compound, symmetry, case, experimental value, theory, remark, result
Li₆CTe, P-6m2, -, -, LDA, -, ΔEf -0.15 eV atom⁻¹
H₂Mg₂SiO₅, Imm2, -, -, r²SCAN, -, a-axis lattice constant 8.469 Å; lattice parameter b 10.73 Å; unit-cell edge length c 5.065 Å; volumetric mass density 2.291 g/cm^3; avg. NN distance rNN 1.460 Å; shortest Si–neighbor distance in the first coordination shell 1.620 Å
HfMoO₅, Amm2, -, -, PBEsol, -, theoretical energy band gap 0.00 eV
FeNiTe₂, P-3m1, -, -, LDA, -, V/N 17.1 A^3/atom
Cu₂GaAlO₄, P-3m1, +1% biaxial strain in the (0001) plane, -, r²SCAN, -, V/N 10.6 A^3/atom
MgCd₂ZnSe₄, I-4, -, -, PET-OMAD-S+D3(BJ) (machine-learned potential), -, G_VRH 16.11 GPa; aggregate Young's modulus Y (VRH) 44.15 GPa; elastic stiffness constant C11 68.80 GPa; elastic stiffness constant C12 50.75 GPa; elastic stiffness constant C13 50.64 GPa; elastic stiffness constant C33 69.55 GPa
MnFeNi₂, P4/mmm, -, -, r²SCAN, -, density of electronic states g(E) within roughly 0.4 eV on either side of the Fermi level 0.645 states/eV per atom; largest atomic spin magnetic moment 3.406 μB
AlGa, Pnma, -, -, PET-OMAD-S (machine-learned potential), -, V/N 17.7 A^3/atom
Pb₂Sn₈Se₅Te₅, Cm, -, -, r²SCAN, -, a-axis lattice constant 32.02 Å; lattice parameter b 4.394 Å; unit-cell edge length c 8.968 Å; volumetric mass density 6.415 g/cm^3; avg. NN distance rNN 2.932 Å; conventional unit-cell parameter β 100.4 °
B₄N₃As, Cm, -, -, PET-OMat-S (machine-learned potential), -, ΔEf -0.38 eV atom⁻¹
B₄Ge, R-3m, -, -, LDA, -, V/N 9.3 A^3/atom
HfNbTi₂O₈, Cmmm, -, -, optB88-vdW, -, magnetic moment per atom 0.07 Bohr magnetons per atom
KH₂PO₃Se, Cm, -, -, PBEsol, -, volumetric mass density 2.802 g/cm^3; avg. NN distance rNN 1.536 Å; a-axis lattice constant 6.525 Å; lattice parameter b 6.319 Å; unit-cell edge length c 6.058 Å; conventional unit-cell parameter β 109.2 °
Co7Cu3, P3m1, -, -, PET-OMat-S (machine-learned potential), without LO-TO splitting, maximum zone-center phonon frequency (no LO-TO splitting) 295 cm^-1
Fe₄Co₃Ni, Im-3m, +2% uniaxial strain along [111], -, PBE, -, V/N 11.6 A^3/atom
CdZn₂Te₃, Cm, Cm order with 44% unlike pairs, -, PBE, -, V/N 31.7 A^3/atom
TiMoN₂, P6₃/mmc, -2% biaxial strain in the (0001) plane, -, PBE, -, density of electronic states g(E) within roughly 0.2 eV on either side of the Fermi level 0.579 states/eV per atom; total energy per atom referenced to zero strain 16.91 meV per atom; mean in-plane stress σ∥ (positive = tensile) -14.21 GPa
BaZrAl8, C2/m, +2.4% uniaxial strain along [010], -, MACE-MPA-0 (machine-learned potential), -, V/N 20.9 A^3/atom
Bi₅AsSe₃Te₃, P3m1, +1% biaxial strain in the (0001) plane, -, PBE+D3(BJ), -, (0001) out-of-plane strain -1.165 %
Pt, -, -, plasma energy = 5.1 eV, revPBE, -, density of electronic states g(E) within roughly 0.2 eV on either side of the Fermi level 1.888 states/eV per atom; mean magnitude of the group velocity on the Fermi surface 4.107 10⁵ m/s; polarization-averaged intraband plasma energy 8.491 eV; directionally averaged resistivity–mean free path product 3.605 10⁻¹⁶ Ω m²
MnV2O6, C2/m, at 4 GPa, -, PBE, doubtful: the gap is so narrow that the bands may be crossed or inverted, theoretical energy band gap 0.12 eV
LiBaTiNbO₆, F-43m, -, -, r²SCAN, -, V/N 12.5 A^3/atom
GeSi₆C₆Sn, R3m, +1% uniaxial strain along [11-20], -, MACE-MPA-0 (machine-learned potential), -, V/N 12.5 A^3/atom
ScGe₂SbTe₅, P3m1, +1% uniaxial strain along [11-20], -, PBE0, -, theoretical smallest direct gap 1.238 eV